[DFT (r2SCAN)] WVCSi (space group Pmm2, no. 25): formation energy = -0.1 eV atom⁻¹
[r2SCAN+SOC] Ti3HfCN3 (space group P4mm): formation energy = -1.7 eV atom⁻¹
[DFT (PBEsol)] Ca3W2As6 (space group I4/mmm, no. 139): formation energy = -0.4 eV atom⁻¹
[hybrid DFT (HSE06)] CuHf3N4 (space group Pm-3m, no. 221): formation energy = -1.3 eV atom⁻¹
[AM05] tristrontium dibismuthide (space group P-3m1, no. 164) (remark: doubtful: it includes the strain energy of another functional's geometry): formation energy = -0.9 eV atom⁻¹
[DFT (r2SCAN)] Nb5Pd (space group Cmmm): formation energy = -0.1 eV atom⁻¹
[OFR2] VFeP (space group P63/mmc, no. 194): formation energy = -0.5 eV atom⁻¹
[PET-MAD-S 1.6 (machine-learned potential)] ScTaAu8 (space group P4/m, no. 83): formation energy = -0.3 eV atom⁻¹
[PET-OMAD-S (machine-learned potential)] Rb2Ag2SeTe (space group P-6m2): formation energy = -0.6 eV atom⁻¹
[TM] Sc2AsO (space group R-3m, no. 166): formation energy = -2.0 eV atom⁻¹
[DFT (r2SCAN)] TaNb2Pt3 (space group P4/mmm, no. 123): formation energy = -0.7 eV atom⁻¹
[RPA@PBEsol] A15 V3Sb (space group Pm-3n, no. 223) (remark: doubtful: it includes the strain energy of another functional's geometry): formation energy = -0.3 eV atom⁻¹